We ran PBEsol on the C11b MoSi2(110) / about 10 Å of melt-quenched TaN / C11b MoSi2(110) junction (the lowest in energy of 3 small samples, listed from the bottom up, close-packed rows parallel) (remark: the same calculation in r2SCAN missed its lab check; a learned potential made the glass) and found that its W$_{sep}$ (rigid) at the weakest rigid cut is 4.17 J/m2, its W$_{sep}$ (relaxed) at the weakest rigid cut is 2.98 J/m2, its rigid work of separation (between the lower MoSi2 and the TaN) is 4.77 J/m² and its rigid work of separation (between the TaN and the upper MoSi2) is 4.17 J/m².